Simulation summary

* wurtzite-stannite Ag2S4SiZn: r2SCAN V_zz at the Si nucleus 0.43 ×10²¹ V/m², Si quadrupolar asymmetry parameter η_Q 0.90